Computed values

crystal & space group & functional & remark & ΔH_mix relative to Mg₂OS (Pmmn) and Zn₂OS (Pmmn) [meV per atom] \\
\hline
MgZn3O2S2 & Pmm2 & PBEsol & doubtful: the cell and its end members may not have kept one structure & -45.19 \\